Computed values

Nb2 S11 Tl4 in C2, monoclinic | r2SCAN meta-GGA | bulk modulus B_0 13 GPa
Li2 Mg1 O2 in P-3m1, trigonal | r2SCAN+rVV10 | bulk modulus B_0 119 GPa
Bi4 Ca4 O13 W1 in P4/m, tetragonal | HSE06 hybrid DFT | calculated E_g^dir 3.03 eV
Br24 Li6 Sn8 Tl1 in C2, monoclinic, (110) facet | r2SCAN meta-GGA | E_surf 0.08 J/m^2
Hf2 Pd4 Pt9 in Cmmm, orthorhombic, (010) facet | r2SCAN meta-GGA | meta-GGA (r2SCAN) adsorption energy for *H -0.53 eV | ΔE_ads(OH) at the r²SCAN level 0.20 eV | E_ads(H) − E_ads(OH) (r²SCAN) -0.73 eV
disodium disilicate in Cmme, orthorhombic | HSE06 hybrid DFT | calculated E_g^dir 5.87 eV
Cd1 Cu2 S4 Si1 in Pnma, orthorhombic | r2SCAN+rVV10 | formation energy from the elements -0.61 eV per atom
La1 Pd3 Pt2 in P6/mmm, hexagonal | r2SCAN meta-GGA | formation energy from the elements -0.68 eV per atom
Ta2Ru4SnGe in I41/amd, (102) surface | r2SCAN meta-GGA | E_surf 1.60 J/m^2
PbO2 in I4/m | r2SCAN meta-GGA | total magnetic moment per atom 0.00 μ_B/atom
Fe1 Zn1 in P4/nmm, tetragonal | r2SCAN meta-GGA | total magnetic moment per atom 0.00 μ_B/atom
Rb2Hf4Zr2C3O6 in P21/c | r2SCAN meta-GGA | mass density 7.73 g/cm^3 | decomposition energy (negative if stable) 52 meV per atom | cohesive energy of the solid 6.93 eV per atom | DOS at E_F 0.16 per eV per atom
IrPt in P4/nmm | r2SCAN meta-GGA | total magnetic moment per atom 0.00 μ_B/atom
Rb3Sc8S12 in C2/m, (001) surface | r2SCAN meta-GGA | E_surf 0.42 J/m^2
Ag1 B48 Hf11 Mg11 Ti1 in P6/mmm, hexagonal | DFT (PBEsol) | formation energy from the elements -0.54 eV per atom
Sc2Fe3Co in P4332 | r2SCAN meta-GGA | total magnetic moment per atom 1.12 μ_B/atom